Calculated properties

[HSE06] tolovkite (IrSbS): computed bandgap energy = 2.2 eV